Calculated properties

With PBEsol, we obtain for V2Mn2FeAl (space group Cmcm) a V/N of 12.0 Å³/atom.
With HSE06, we obtain for La3GeN (space group Pm-3m) (remark: doubtful: it includes the strain energy of another functional's geometry) a formation energy of -0.99 eV/atom.
With r2SCAN, we obtain for BaPbTi2O6 (space group Pmm2) a V/N of 12.9 Å³/atom.
Calculations on PtZnPb2O6 (space group R3) (R3-type order, 47% pairs of dissimilar atoms) with r2SCAN yield an electronic DOS in a window of about ±0.4 eV centered on the Fermi energy of 0.195 states/eV per atom.
Calculations on VCrIr6 (space group P4/mmm) with PBEsol yield a V/N of 13.6 Å³/atom.
With PBEsol, we obtain for Ni2AuIn (space group P4/mmm) an electronic DOS in a window of about ±0.2 eV centered on the Fermi energy of 0.323 states/eV per atom, a ⟨v_F⟩ of 3.855 10⁵ m/s, a Voigt–Reuss–Hill shear modulus of 67.36 GPa, an E_Hill of 178.7 GPa, an elastic stiffness constant C11 of 252.3 GPa and an elastic stiffness constant C12 of 119.8 GPa.
Calculations on MgSn3O4 (space group P4mm) with r²SCAN+D3(BJ) yield a direction-averaged hole mass m_h (harmonic mean) of 0.911 m0.
Calculations on Hf4WC2N3 (space group I4mm) with PBEsol (remark: without LO-TO splitting) yield a highest phonon wavenumber at q = 0 (without LO–TO splitting) of 703 cm^-1.
Calculations on In3Al5N7P (space group P3m1) with PET-OMAD-S (machine-learned potential) yield a formation energy of -0.72 eV/atom.
Calculations on spinel zinc gallate (space group Fd-3m) (uniaxially strained by +1.6% along [001]) with PBEsol+U (remark: doubtful) yield a direction-averaged hole mass m_h (harmonic mean) of 1.685 m0.
With r2SCAN, we obtain for TaRuCoGa (space group P-42m) (remark: doubtful: it includes the strain energy of another functional's geometry) a formation energy of -0.45 eV/atom.
With PBEsol, we obtain for MnCo7 (space group P-6m2) (remark: doubtful) an elastic stiffness constant C13 of 115.0 GPa, an elastic stiffness constant C33 of 451.4 GPa, an elastic stiffness constant C44 of 115.5 GPa, a largest on-site spin moment of 2.355 μ_B, a Poisson's ratio from the Hill-averaged bulk and shear moduli of 0.262 and a speed of sound (longitudinal, polycrystalline) of 6.513 km/s.